r2SCAN+rVV10 with HSE06 band edges predicts that a Li (110) (Im-3m)/ScPdSb (110) (F-43m) stack (remark: this method failed a lab check: a barrier's change between two metals on one substrate) has an n-type Schottky barrier of 0.404 eV and a p-type Schottky barrier of -0.00368 eV.
r2SCAN+rVV10 gives AlO2H (100) (Pnma) on a BaSnO3 (100) (Pm-3m) substrate a work of separation W_sep of 0.920 J m⁻², a minimum atom–atom distance between film and substrate of 2.04 Å and an interface dipole potential step ΔV of 0.263 eV.